DFT results

La3Au3Sb2AsH3 in R3 / r2SCAN / bulk elastic modulus: 79 GPa
monoclinic In8Al2P8BiSb in Pm, -1% biaxial strain in the (010) plane / HSE06 / theoretical direct gap Eg,dir: 0.602 eV
orthorhombic Zn3SeTe2 in C222, -0.75% biaxial strain in the (001) plane / GLLB-SC / hole effective mass (harmonic mean over directions): 0.337 m₀
hexagonal Fe-Ga-Sn compound Fe3GaSn2 in P6/mmm / SCAN (remark: not the ground state) / net magnetic moment μ: 1.06 Bohr magnetons per atom
tetragonal Ti-Pd compound Ti4Pd in I4/mmm / MACE-MPA-0 (machine-learned potential) / volume: 16.5 A^3/atom
tetragonal Ti-Co-Al compound Ti3Co4Al in P4/mmm / rev-vdW-DF2+SOC / average DOS within approximately ±0.2 eV of the Fermi level: 0.828 states/eV per atom / largest local spin magnetic moment μ_spin: 0.716 μ_B / maximum on-site orbital magnetic moment (absolute value): 0.024 μ_B
tetragonal PtO (platinum oxide) in P42/m / OFR2 / average DOS within approximately ±0.4 eV of the Fermi level: 0.364 states/eV per atom
trigonal ScGaWO6 (scandium gallium tungsten oxide) in P-31c / LDA / electron effective mass: 0.88 m₀
triclinic ordered Li2ScAlSe1.5S2.5 in P1 / PET-MAD-S 1.6+D3(BJ) (machine-learned potential) / volume: 22.2 A^3/atom
tetragonal BePb3S4 (beryllium lead sulfide) in I-42m / HSE06 (remark: doubtful: it includes the strain energy of another functional's geometry) / formation enthalpy: -0.44 eV atom⁻¹
tetragonal V-Pt compound V3Pt4 in I4/mmm / r2SCAN / formation enthalpy: -0.47 eV atom⁻¹
monoclinic C12H8AuN5O3 in C2, -1.5% biaxial strain in the (001) plane / r²SCAN+D4+SOC / theoretical band gap: 1.36 eV